Simulation summary

1. ordered Mg₀.₅Zn₀.₅O (space group Pmc2₁), La-for-Mg substitution (La_Mg), ordered phase of the alloy: r2SCAN with HSE06 band edges (remark: a further charge may be stable; this method missed its lab check) most positive stable charge state 1 e, lowest stable defect charge state 0.00 e
2. *SiCl₃N(C(CH₃)(NCH₃))(CH₃) → *SiCl₂N(C(CH₃)(NCH₃))(CH₃) + *Cl on CoSi₂(110) (Co/Si-term.): rev-vdW-DF2 (remark: this method missed its lab check; the saddle is mainly another motion than the bond's breaking) transition-state energy referenced to the vapour-phase reactant -0.33 eV
3. hydroxyl-covered (0001) face of hexagonal La₂O₃ with an areal density of 10.0 OH nm⁻², reaction O-La(C5H5)2* + H2O → O-La(C5H5)(OH)* + CpH (co-reactant's ligand exchange; following O-H* + LaCp3 → O-La(C5H5)2* + CpH; the grafted La is bonded to one O and two OH of the surface), 1.20 nm² surface cell: transition-state theory on rev-vdW-DF2//r2SCAN+rVV10 (remark: r2SCAN+rVV10 missed its lab check on barriers; the barrier may be largely the molecule's release from another site; the products lie above the transition state; the reference surface relaxed to a lower form; the surface rearranged as it relaxed) base-10 logarithm of the per-site rate (s⁻¹, per free site) of barrier crossing from the gas at 1 Torr and 200 °C 3.7, base-10 logarithm of the per-site rate (s⁻¹, per free site) of barrier crossing from the gas at 1 Torr and 300 °C 3.5, base-10 logarithm of the per-site rate (s⁻¹, per free site) of barrier crossing from the gas at 1 Torr and 400 °C 3.3, log10 of the rate coefficient in s⁻¹ for crossing the barrier out of the adsorbed state at 100 °C 3.8, log10 of the rate coefficient in s⁻¹ for crossing the barrier out of the adsorbed state at 200 °C 5.9, log10 of the rate coefficient in s⁻¹ for crossing the barrier out of the adsorbed state at 300 °C 7.2
4. hydroxylated anatase TiO2(001), with 4.7 terminal OH per nm², surface O atom (bonded to Ti, and to Ti of the adsorbate; accepting an H bond from O; 0.1 Å above the adsorbate-free surface's top heavy atom) beside the adsorbed product of the step O-H* + Ti(C5Me5)(OMe)3 → O-Ti(C5Me5)(OMe)2* + MeOH, coverage 0.78 per nm²: HSE06 ΔSCF on r2SCAN+rVV10 geometries (remark: its lab check passed, but had no case like this; the real surface's full reconstruction is left out; the product may have lower forms) BE(O 1s) relative to E_vac of the surface prior to adsorption (single-line experimental calibration) 535.67 eV, ΔBE(O 1s) vs. the substrate peak -0.08 eV
5. W (wolfram) (space group Im-3m), periodically ordered alloy containing 1 Ca_W per 16 W lattice sites, W₁₅Ca cell in Pm-3m, no net charge: RPBE mean lattice parameter ⟨a⟩ (host-cell basis) 3.217 angstrom
6. am-In₂O₃, O atom (bonded to 4 In; 3.00 Å from the defect) at an O vacancy (charge +2; the missing O was bonded to 3 In; nearest metals In at 2.1 Å, In at 2.2 Å, In at 2.4 Å, In at 2.8 Å and In at 3.3 Å): LAK on r2SCAN geometries (remark: such values missed their lab check; a learned potential made the glass; the sign means little, as η is near 1) ¹⁷O quadrupolar coupling constant C_Q 2.41 MHz
7. Hf₀.₇₅Zr₀.₂₅O₂ (Pca2₁) doped with Ti at 3.12% of the cation sublattice, σ = 0, single SQS configuration, Hf₂₃Zr₈TiO₆₄: r2SCAN+rVV10 average effective coordination number of Ti 6.1, average length of bonds to Ti 2.027 angstrom, average effective coordination number of Hf 6.8, average length of bonds to Hf 2.131 angstrom, average effective coordination number of Zr 6.8, average length of bonds to Zr 2.143 angstrom
8. wurtzite gallium mononitride (space group P6₃mc), W in an interstitial position (Wᵢ), charge +1, spin 1/2, about Cs symmetry, nucleus: Ga with 4 N at 1.93 to 1.95 Å, 4.96 Å from the atom with the most spin, mean of 2 alike: HSE06 e²qQ/h for ⁶⁹Ga -6.80 MHz, asymmetry of the EFG tensor 0.53, spin-up minus spin-down electron count in the atom's Voronoi cell 0.002 electrons, p-orbital spin population in the atom's PAW sphere 0.001 electrons